At the r²SCAN+rVV10 level, a capacitor at V = 0 (film: wurtzite Al0.67Sc0.33N (0001), both electrodes: TiN (111) with Ti termination) (film 8 cation planes thick, ordered alloy, zigzag chains of the rarer cation, NaCl-structure TiN coherently strained to the film, abrupt single-domain model, W-substituted first metal plane of the top electrode, P away from the top interface) (remark: the same calculation in HSE06 missed its lab check; the electrode is strained by up to 5.6%; an electrode reconstructed) shows an electron injection barrier at the electrode from which the polarization points away of 0.74 eV, a φBn at the interface where P points from the film into the electrode of 1.72 eV, a depth of the valence-band maximum below the electrode Fermi level (P away from the interface) of 2.65 eV and a hole injection barrier at the electrode to which the polarization points of 1.67 eV.

At the r²SCAN level, an O atom (bonded to 3 In and 1 Ga; 2.37 Å from the defect) at interstitial H (charge -1; as a hydroxyl; nearest metals In at 2.1 Å, In at 2.4 Å, In at 2.4 Å, In at 2.7 Å and In at 2.8 Å) in amorphous In-Ga-O with In:Ga = 2:1 (remark: such values missed their lab check; a learned potential made the glass; the structure isn't a minimum in HSE06; it may ionize in a larger cell; metals trap two of the electrons, and in HSE06 such forms are almost never as stable as charge +1) shows a ¹⁷O QCC (C_Q) of 2.92 MHz and an asymmetry parameter η of the electric field gradient tensor of 0.67.

According to RPBE on r²SCAN geometries, a W-for-Mo substitution in cubic Mo3Al (space group Pm-3n) (remark: not checked against measurements) has a solution energy of W relative to bulk W and bulk Mo of 0.22 eV.

At the r²SCAN with HSE06 band edges level, a Sr-for-Sc substitution in bixbyite scandium(III) oxide (substitutional site 8a, coordination number 6 with O ligands, mean bond length at the site 2.12 Å) (remark: this method missed its lab check) shows a maximum stable charge state, q_max of 1 e.

At the r²SCAN+rVV10//rev-vdW-DF2 level, SiI3OCH(CH3)2 on Si/Ti-terminated Ti5Si3(0001) (remark: the same calculation in rev-vdW-DF2 missed its lab check; run without spin, with rev-vdW-DF2's change with spin added; the program warned about an electronic state; an adsorbate has partly split) shows an Ead (negative = bound) of -3.31 eV and an E_f vs. CH4(g), H2O(g), SiH4(g), HI(g) and H2(g) of -4.03 eV.

At the HSE level, wurtzite AlN with 16.7% In and 16.7% La on the cation sublattice (single-domain, fully relaxed Al32In8La8N48 supercell, one special quasi-random structure) (remark: not checked against measurements) shows a C11 of 259 GPa, a C12 of 121 GPa, a C13 of 99 GPa, a C33 of 285 GPa and a C44 of 72 GPa.

At the HSE06 ΔSCF on r²SCAN+rVV10 geometries level, a Hf atom (in a molecule with no bond to the surface; bonded to 4 O) of intact adsorbed Hf(OMe)4 on (101) surface of α-cristobalite SiO2 bearing 2.4 trimethylsiloxy and 2.4 OH groups per square nanometer (areal coverage of 0.61 per square nanometer) (remark: not checked against measurements; one of several forms of this termination; less sure for a transition metal in a compound) shows a core-level Hf 4f7/2 binding-energy shift relative to Hf bonded to 4 O in gaseous Hf(OMe)4 of -0.36 eV.

According to r²SCAN on r²SCAN+rVV10 geometries, an N atom (bonded to 2 C, and to Ga of the surface) of intact adsorbed pyridine on clean β-Ga2O3(010) surface (areal coverage of 0.73 per square nanometer) (remark: the surface is metastable, as it has a lower form) has a net Bader charge of the nitrogen atom in the ground state of -1.35 e.

According to BEEF-vdW on rescaled rev-vdW-DF2 geometries, the Cu(110) slab with a single Rh-for-Cu substitution at 1.2 Å depth (remark: the same calculation in rev-vdW-DF2 missed its lab check on pure metals) has a formation energy of substitutional Rh on the Cu site (referenced to the elemental solids) of -0.02 eV and an energy of the impurity at this site relative to the same kind of site 3.7 Å deep (negative means more stable here) of 0.10 eV.

At the DFT-LDA level, a rutile TiO2 supercell (8 formula units) containing 1 oxygen vacancy and 2 Ga substituting for Ti (lowest-energy configuration found, (101) film coherently strained to MoO2, space group P1) (remark: not checked against measurements; for one orientation of the dopants; the film keeps a shear from its dopants' order) shows an εin-plane imposed through the basal lattice constant (tensile strain positive) of 5.82 % and an in-plane strain imposed via lattice parameter c (positive = tensile) of -6.38 %.

At the B3LYP-D4/C-PCM level, cleavage of the Si–O bond of a Si(OH)2-O unit in the ring cluster Si(OH)2O(SiH2O)3 (modelling SiO2) by H2F3⁻ in aqueous solution (plus 3 explicit H2O, etchant conc. 1 M, proceeding associatively) (remark: this method missed its lab check) shows a Gibbs free energy increase at 25 °C between the two points that define the ωB97M-V barrier of 55.5 kJ/mol.

At the r²SCAN with semicore states level, a Zn atom (bonded to 3 O at 1.91 to 1.96 Å) in amorphous Ga-Zn-O with Ga:Zn = 2:1 (sample 4, generated by quenching, no defect introduced) (remark: such values missed their lab check; a learned potential made the glass) shows a ⁶⁷Zn quadrupolar coupling constant C_Q of 45.1 MHz.

According to G0W0@ωB97X-D3(BJ)//ωB97X-D3(BJ), gaseous MnCp (name: (cyclopentadienyl)manganese) (remark: not checked against measurements) has an electron binding energy of occupied level 13, numbered downward from the highest with degenerate levels taken together of 18.1 eV, an electron binding energy of occupied level 14, numbered downward from the highest with degenerate levels taken together of 22.5 eV and an electron binding energy of occupied level 15, numbered downward from the highest with degenerate levels taken together of 27.0 eV.

At the r²SCAN + transition-state theory with a kT/h prefactor level, a regular Si–O bond in the interfacial region of HfSiO4 on Si(001) (0.1 Å into the Si from interface 1, the upper (001) face of Si against HfSiO4, total charge 0, reaction: among the atoms of Si-O + H2O, a step that breaks O-H and forms Si-O and O-H) (remark: one path at one site in one model; a more direct path may be much lower; not checked against measurements) shows a log₁₀ of the forward reaction rate (s⁻¹) including zero-point energy at 125 °C of -8.8, a log₁₀ of the forward reaction rate (s⁻¹) including zero-point energy at 400 °C of 0.3, a log10 of the reverse-reaction rate per second with zero-point vibrational energy correction, 125 °C of 6.8 and a log10 of the reverse-reaction rate per second with zero-point vibrational energy correction, 400 °C of 9.5.

At the RPBE//rev-vdW-DF2 level, the reaction Rh(EtCp)(chd)* → Rh(chd)* + (EtCp)* on Rh(211) precovered with 1.1 (EtCp) per nm² (1.78 nm² cell, chd: 1,3-cyclohexadiene) (remark: DFT didn't follow the whole path; the clean surface's value is doubtful) shows a difference in gas-referenced transition-state energy between the covered and clean surfaces (covered − clean) of 0.58 eV.

At the HSE06 ΔSCF on r²SCAN geometries level, an O atom (neighbours In at 2.13 Å (which has 5 O), In at 2.15 Å (6 O), In at 2.25 Å (5 O), In at 2.35 Å (6 O); 2.44 Å from the defect) at an O vacancy holding one H (charge +1; as H on metal; the missing O was bonded to 4 In; nearest metals In at 2.3 Å, In at 2.4 Å, In at 2.5 Å, In at 2.6 Å and In at 3.5 Å) in amorphous In2O3 (remark: not checked against measurements; a learned potential made the glass; without the cell's charged background, about 0.2 eV higher per unit of positive charge) shows an O 1s binding energy relative to the average for oxygen in the defect-free film of -0.17 eV.